We ran SevenNet-l3i5 (machine-learned potential) on tetragonal BaIn2AgZn (I4mm, tetragonal) and found that its formation energy is -0.35 eV per atom.
When tetragonal Tl2HgSiSe4 (I-42m, tetragonal) (+1.5% biaxial strain in the (100) plane) is calculated with DFT (r2SCAN) (remark: without LO-TO splitting), the highest zone-center phonon is 394 cm⁻¹.